DFT results

compound, case, functional, remark, electric field in the film perpendicular to the interfaces (positive in the polarisation direction) [MV/cm]
short-circuited Mo(110)/Hf0.5Zr0.5O2(001)/Mo(110) capacitor with a polar Pca2_1 film, "N = 8 cation planes, ordered solid solution, bcc Mo coherently strained to the film, abrupt single-domain slab, P measured from cubic Fm-3m fluorite, one monolayer of Al in place of the top electrode's first plane, polarized toward the top interface", LDA on r2SCAN+rVV10 geometries, not checked against measurements, -4.4
shorted capacitor of wurtzite Al0.67Sc0.33N (0001) on Al(111) and under Ru(0001), "8 cation planes thick, ordered alloy with zigzag chains of the rarer cation, fcc Al and hcp Ru strained to fit the film, abrupt single-domain model, polarized toward the top interface", r2SCAN+rVV10, not checked against measurements; an electrode reconstructed, 4.3
wurtzite Al0.67Sc0.33N(0001) film sandwiched between two Mo(110) electrodes under short-circuit boundary conditions, "8 cation planes thick, ordered alloy with zigzag chains of the rarer cation, bcc Mo strained to fit the film, abrupt single-domain model, with Nb in place of the metal of the electrode's first plane at its top interface, polarized away from the top interface", LDA on r2SCAN+rVV10 geometries, not checked against measurements, 3.9